Calculated properties

NaLaZn2Sn2 (space group P63/mmc, no. 194) | r²SCAN | ρ: 6.14 g/cm3 | signed distance to the hull of all other phases (positive above): 45 meV per atom | crystal binding energy relative to isolated atoms: 2.86 eV per atom | density of states at the Fermi level: 0.28 per eV per atom